Simulation summary

With optB88-vdW//PBE0-D3(BJ), we obtain for the gas-phase reaction AlH2(CH2CHCH2) → AlH2 + CH2CHCH2 (remark: not checked against measurements) a molar reaction enthalpy at 298 K of 271.7 kJ mol⁻¹.

Calculations on an O atom (bonded to 2 In and 1 Zn; 2.94 Å from the defect) at an O vacancy holding one H (charge -1; as H on metal; the missing O was bonded to 2 Ga and 1 Zn; nearest metals Zn at 1.4 Å, Ga at 1.4 Å, Ga at 2.0 Å, Zn at 3.4 Å and Zn at 3.7 Å) in amorphous InGaZnO$_{4}$ quenched at 3 K/ps with HSE06 on r²SCAN geometries (remark: such values missed their lab check; a learned potential made the glass; it may ionize in a larger cell; metals trap two of the electrons, and in HSE06 such forms are almost never as stable as charge +1) yield an oxygen-17 quadrupolar coupling C_Q of 6.21 MHz.

Calculations on off-center O on the Ni site in NiAl (Pm-3m) with GGA-PBEsol (remark: not checked against measurements) yield a ΔE$_{f}$ relative to the most stable O site (Ni-rich limit set by E$_{f}$ = 0 for a native defect) of 0.00 eV, a ΔE$_{f}$ relative to the most stable O site (Al-rich limit set by E$_{f}$ = 0 for a native defect) of 0.00 eV and a defect formation energy relative to the lowest-energy O site, with chemical potentials halfway between their extremes of 0.00 eV.

Calculations on Pt(MeCp)Me3 adsorbed on Si(100)-(2×1), with one Cl on each dimer atom (non-dissociative adsorption, θ = 0.85 nm⁻²) with RPBE-D3//r²SCAN+rVV10 (remark: not checked against measurements) yield an E$_{slab}$+ads − E$_{slab}$ − E$_{ads}$,free of -0.49 eV.

With HSE06, we obtain for a complex of a F interstitial defect and a H interstitial defect in monoclinic HfO$_{2}$ (P2$_{1}$/c) (charge +1, spin 1/2, about C1 symmetry, nucleus: F with 2 O at 2.12 to 2.29 Å and 3 Hf at 2.22 to 2.48 Å, part of the defect, 2.12 Å from the atom with the most spin) an atomic spin population (Voronoi partitioning) of 0.078 electrons, a PAW-sphere s spin population of the atom of 0.004 electrons and an atomic p spin population ρ$_{p}$ (PAW sphere) of 0.071 electrons.

With LAK ΔSCF on r²SCAN geometries, we obtain for a Zn atom (neighbours O at 1.86, 1.94, 1.98 and 2.23 Å; nearest metal Zn at 2.79 Å; 2.59 Å from the defect) at interstitial H (charge +1; as a hydroxyl; nearest metals Zn at 2.4 Å, Zn at 2.6 Å, Zn at 2.6 Å, In at 2.7 Å and Zn at 2.8 Å) in amorphous In-Zn-O with In:Zn = 1:2 (remark: not checked against measurements; a learned potential made the glass; without the cell's charged background, about 0.2 eV higher per unit of positive charge) a Zn 2p core-level binding energy shift relative to the Zn average in the defect-free film of 0.53 eV.

With PBE0-D3(BJ)/SMD//B3LYP-D4, we obtain for the aqueous cleavage of the B-N bond of B(OH)2-NHBH2 (a cluster model of boron nitride) by F⁻ (with 3 extra explicit water molecules and 1 M etchant, via an associative route) (remark: this method missed its lab check; the change with temperature is unreliable) a base-10 logarithm of the per-bond Eyring rate in s⁻¹ at 80 °C and an etchant concentration of 1 mol L⁻¹ of -5.4.

With harmonic transition-state theory on optB88-vdW//rev-vdW-DF2, we obtain for the decomposition of the NO adsorbate to N and O adatoms on ruthenium (10-15) (remark: the same calculation in rev-vdW-DF2 missed its lab check on barriers) a log10 of the forward rate coefficient in s⁻¹ at 200 °C of 12.8, a log10 of the forward rate coefficient in s⁻¹ at 300 °C of 12.8, a log10 of the forward rate coefficient in s⁻¹ at 400 °C of 12.9 and a log10 of the reverse rate constant in s⁻¹ at 300 °C, per site at unit coverages of -5.8.

With HSE06, we obtain for Cu on Si's site in α-quartz SiO2 (P3221) (charge -2, spin 1/2, about C2 symmetry, nucleus: Si with 4 O at 1.56 to 1.65 Å, 3.12 Å from the atom with the most spin, mean of 2 alike) (remark: the isotropic part lacks core polarization) a ²⁹Si a$_{iso}$ of -3.96 MHz and a ²⁹Si anisotropic hyperfine parameter b (with A∥ = a + 2b) of -0.69 MHz.

Calculations on Ca$_{3}$Ag$_{2}$Al$_{7}$ (R-3m) (r2SCAN-optimized geometry) with HSE06 yield a ⟨v$_{F}$⟩ of 8.27 ×10⁵ m/s.

Calculations on CH$_{3}$CH$_{2}$CH$_{2}$CH$_{3}$ on the Si-terminated C49-TiSi$_{2}$(021) surface (a < c < b) with r²SCAN+rVV10//rev-vdW-DF2 (remark: the same calculation in rev-vdW-DF2 missed its lab check on binding energies) yield a harmonic Gibbs free energy of adsorption at 10 Pa and 200 °C of 0.77 eV, a harmonic Gibbs free energy of adsorption at 10 Pa and 300 °C of 0.99 eV and a harmonic Gibbs free energy of adsorption at 10 Pa and 400 °C of 1.20 eV.

With B3LYP-D4/C-PCM, we obtain for the second transition state in the aqueous oxidation of the Si-C bond of Si(OH)3-CH2SiH3 (a cluster model of SiC or SiCO) by HO2⁻ (3 further explicit waters, etchant at 1 mol/L, multistep oxidation; at this point: C-O forms, Si-C breaks, O-O breaks and H transfer) a silicon–carbon separation along the bond to the leaving group of 2.117 Å and an imaginary-mode frequency ν$_{i}$ (magnitude) of 538 cm⁻¹.